Computed values

CuAlSe2 (copper aluminium diselenide) in Amm2, indium substituting for aluminum, substitution level 1/9
functional: PBE+rVV10L
remark: doubtful: it includes the strain energy of another functional's geometry
substitution energy E_sub: 0.56 eV

cubic cobalt hexafluorozirconate
functional: DFT (r2SCAN)
lattice parameter along the a axis: 8.050 Å
measured: a = 8.021 Å (ordered ReO3 type, cubic, 298 K)

Li3NaI4 in Pm-3m
functional: DFT-PBE
remark: doubtful: it includes the strain energy of another functional's geometry
alloy formation enthalpy from the Fm-3m parent compounds NaI and LiI: 20.30 meV/atom

β-germanium(IV) nitride, neutral interstitial fluorine, 28-atom supercell, N-rich conditions
functional: SevenNet-l3i5 (machine-learned potential)
defect formation energy: -0.60 eV

AlAs (aluminum arsenide), (110)-oriented surface, 12.2 Å slab
functional: HSE06@PBE
calculated bandgap energy: 1.71 eV
measured: bulk AlAs (cubic, F-43m): band gap 2.16 eV (indirect)

TiTaC2 in R-3m
functional: DFT-PBEsol
D(E) averaged from about 0.2 eV below to about 0.2 eV above EF: 0.292 states/eV per atom
mean carrier speed at the Fermi energy: 6.787 10⁵ m/s

Ru2Si in Pnma, (001)-oriented surface, 3.7 Å slab
functional: DFT-PBE
D(E) averaged from about 0.2 eV below to about 0.2 eV above EF: 0.833 states/eV per atom

AlZnScO4 in R3m
functional: DFT-PBEsol
electron effective mass m*: 0.40 m_0

VHfS4 in P-3m1, chromium substituting for vanadium, substitution level 1/4
functional: rev-vdW-DF2
substitution energy E_sub: 0.86 eV

ZrHf3O8 in I-42m, neutral zirconium-on-hafnium antisite defect (site 2 of 2), 24 atoms/cell
functional: DFT-PBEsol
average outward displacement of the defect's nearest neighbors: 0.016 Å
greatest distance moved by any host atom: 0.017 Å

ScAl5N6 in P31m
functional: DFT (LDA)
mean atomic volume: 10.7 A^3/atom

Ni2AsBi in P-6m2, (11-20) surface, 5.7 Å film
functional: DFT (r2SCAN)
mean nearest-neighbour distance: 2.414 Å
extent of the slab's atomic coordinates along the surface normal: 4.272 Å
shortest interatomic distance: 2.321 Å